Simulation summary

Q: What does PBEsol give for Hf3O8Zr (Pm)?
A: The strong-absorption edge at α = 10 × 10⁴ cm⁻¹ is 4.942 eV, the reflectivity at 589 nm is 18.54 %, the optical constant n at 589 nm is 2.513, the k at 589 nm is 0.000, the optical constant n at 193 nm is 3.294 and the k at 193 nm is 1.110.

Task: estimate the LAK result for ytterbium oxyselenide (P-3m1).
Answer: strong-absorption edge at α = 10 × 10⁴ cm⁻¹ 4.635 eV, reflectivity at 589 nm 15.43 %, optical constant n at 589 nm 2.294, k at 589 nm 0.000, optical constant n at 193 nm 3.091 and k at 193 nm 0.988

Q: What does r2SCAN give for Li substituting for Na in NaGaO2 (I-42d) (1 in 8)?
A: The strong-absorption edge at α = 10 × 10⁴ cm⁻¹ is 4.528 eV, the reflectivity at 589 nm is 7.537 %, the optical constant n at 589 nm is 1.757, the k at 589 nm is 0.000, the optical constant n at 193 nm is 1.671 and the k at 193 nm is 0.622.

Q: What does MS-B86bl give for Ag2SSiTe2 (Cmc2_1)?
A: The strong-absorption edge at α = 10 × 10⁴ cm⁻¹ is 1.562 eV, the reflectivity at 589 nm is 29.43 %, the optical constant n at 589 nm is 3.114, the k at 589 nm is 0.851, the optical constant n at 193 nm is 1.835 and the k at 193 nm is 1.856.

Task: estimate the HSE06 result for Ag2BeSiTe4 (I-4).
Answer: strong-absorption edge at α = 10 × 10⁴ cm⁻¹ 2.480 eV, reflectivity at 589 nm 28.09 %, optical constant n at 589 nm 3.255, k at 589 nm 0.029, optical constant n at 193 nm 1.981 and k at 193 nm 2.129

Task: estimate the MS2 result for S8Sb4Si (F-43m).
Answer: strong-absorption edge at α = 10 × 10⁴ cm⁻¹ 2.099 eV, reflectivity at 589 nm 35.38 %, optical constant n at 589 nm 3.875, k at 589 nm 0.472, optical constant n at 193 nm 1.262 and k at 193 nm 2.007

Task: estimate the r2SCAN+rVV10 result for silicon (P4_32_12).
Answer: strong-absorption edge at α = 10 × 10⁴ cm⁻¹ 2.054 eV, reflectivity at 589 nm 53.95 %, optical constant n at 589 nm 6.471, k at 589 nm 0.633, optical constant n at 193 nm 0.910 and k at 193 nm 2.822
In experiments on Si (Fd-3m), the refractive index is 3.44 (infrared).

Task: estimate the B3LYP result for Ge2Mg2S2SeTe (Cm).
Answer: strong-absorption edge at α = 10 × 10⁴ cm⁻¹ 2.508 eV, reflectivity at 589 nm 34.91 %, optical constant n at 589 nm 3.885, k at 589 nm 0.095, optical constant n at 193 nm 1.874 and k at 193 nm 2.058

Q: What does TASK give for Au2BaGeS2Se2 (P2_12_12)?
A: The strong-absorption edge at α = 10 × 10⁴ cm⁻¹ is 3.130 eV, the reflectivity at 589 nm is 19.47 %, the optical constant n at 589 nm is 2.579, the k at 589 nm is 0.007, the optical constant n at 193 nm is 2.316 and the k at 193 nm is 1.474.

Task: estimate the r2SCAN result for As3B4P (P-43m).
Answer: strong-absorption edge at α = 10 × 10⁴ cm⁻¹ 3.578 eV, reflectivity at 589 nm 27.80 %, optical constant n at 589 nm 3.231, k at 589 nm 0.014, optical constant n at 193 nm 2.802 and k at 193 nm 3.770

Task: estimate the PBEsol result for a W-for-Si substitution (WSi) in HP3-silicon disulfide (1 in 8).
Answer: strong-absorption edge at α = 10 × 10⁴ cm⁻¹ 2.483 eV, reflectivity at 589 nm 25.43 %, optical constant n at 589 nm 3.018, k at 589 nm 0.213, optical constant n at 193 nm 2.263 and k at 193 nm 1.953

Task: estimate the r2SCAN result for CdCu2GeS3Se (Cm).
Answer: strong-absorption edge at α = 10 × 10⁴ cm⁻¹ 1.756 eV, reflectivity at 589 nm 28.06 %, optical constant n at 589 nm 2.974, k at 589 nm 0.862, optical constant n at 193 nm 2.235 and k at 193 nm 1.571

Task: estimate the r2SCAN result for O4ScY (Cm).
Answer: strong-absorption edge at α = 10 × 10⁴ cm⁻¹ 4.683 eV, reflectivity at 589 nm 12.72 %, optical constant n at 589 nm 2.108, k at 589 nm 0.000, optical constant n at 193 nm 2.533 and k at 193 nm 0.764

Task: estimate the HSE06 result for Al2Ga4AsP5 (P1).
Answer: strong-absorption edge at α = 10 × 10⁴ cm⁻¹ 3.440 eV, reflectivity at 589 nm 26.85 %, optical constant n at 589 nm 3.151, k at 589 nm 0.000, optical constant n at 193 nm 2.041 and k at 193 nm 3.112

Task: estimate the revPBE0 result for zirconium dioxide (Pnma).
Answer: strong-absorption edge at α = 10 × 10⁴ cm⁻¹ 7.095 eV, reflectivity at 589 nm 10.01 %, optical constant n at 589 nm 1.925, k at 589 nm 0.000, optical constant n at 193 nm 2.405 and k at 193 nm 0.000
Experiment gives ZrO2 (phase not stated) a refractive index of 2.2 (mean index).

Q: What does PBEsol give for Be3Ge4MgP8 (C2)?
A: The strong-absorption edge at α = 10 × 10⁴ cm⁻¹ is 2.278 eV, the reflectivity at 589 nm is 36.62 %, the optical constant n at 589 nm is 4.037, the k at 589 nm is 0.324, the optical constant n at 193 nm is 1.439 and the k at 193 nm is 2.746.

Q: What does PBEsol give for chalcopyrite cadmium germanium phosphide?
A: The strong-absorption edge at α = 10 × 10⁴ cm⁻¹ is 1.742 eV, the reflectivity at 589 nm is 43.93 %, the optical constant n at 589 nm is 4.309, the k at 589 nm is 1.598, the optical constant n at 193 nm is 1.373 and the k at 193 nm is 2.522.
Experiment gives CdGeP2 (I-42d) a refractive index of 3.15 (chalcopyrite, at 10600 nm).

Q: What does r2SCAN give for Ba3P2S8 (P-3m1)?
A: The strong-absorption edge at α = 10 × 10⁴ cm⁻¹ is 3.788 eV, the reflectivity at 589 nm is 17.03 %, the optical constant n at 589 nm is 2.405, the k at 589 nm is 0.000, the optical constant n at 193 nm is 2.288 and the k at 193 nm is 1.703.

Task: estimate the r2SCAN+D3(BJ) result for V2SeS3H2 (Pm).
Answer: strong-absorption edge at α = 10 × 10⁴ cm⁻¹ 2.102 eV, reflectivity at 589 nm 46.66 %, optical constant n at 589 nm 5.266, k at 589 nm 0.476, optical constant n at 193 nm 1.003 and k at 193 nm 2.068

Q: What does DD-r2SCANH give for tribarium silicate (P-43m)?
A: The strong-absorption edge at α = 10 × 10⁴ cm⁻¹ is 7.456 eV, the reflectivity at 589 nm is 7.207 %, the optical constant n at 589 nm is 1.734, the k at 589 nm is 0.000, the optical constant n at 193 nm is 2.035 and the k at 193 nm is 0.049.

Q: What does HSE06 give for zinc molybdate (C2/c)?
A: The strong-absorption edge at α = 10 × 10⁴ cm⁻¹ is 4.395 eV, the reflectivity at 589 nm is 17.54 %, the optical constant n at 589 nm is 2.441, the k at 589 nm is 0.000, the optical constant n at 193 nm is 1.916 and the k at 193 nm is 1.643.

Q: What does r2SCAN+D3(BJ) give for SbSiTe3 (R-3)?
A: The strong-absorption edge at α = 10 × 10⁴ cm⁻¹ is 1.382 eV, the reflectivity at 589 nm is 46.95 %, the optical constant n at 589 nm is 4.557, the k at 589 nm is 1.865, the optical constant n at 193 nm is 1.410 and the k at 193 nm is 2.091.

Q: What does PBEsol give for CaGe2O5 (P-1)?
A: The strong-absorption edge at α = 10 × 10⁴ cm⁻¹ is 4.359 eV, the reflectivity at 589 nm is 11.89 %, the optical constant n at 589 nm is 2.052, the k at 589 nm is 0.000, the optical constant n at 193 nm is 2.332 and the k at 193 nm is 0.595.

Task: estimate the MN12-SX result for AlKSe2 (C2/c).
Answer: strong-absorption edge at α = 10 × 10⁴ cm⁻¹ 4.350 eV, reflectivity at 589 nm 13.20 %, optical constant n at 589 nm 2.141, k at 589 nm 0.000, optical constant n at 193 nm 2.571 and k at 193 nm 1.624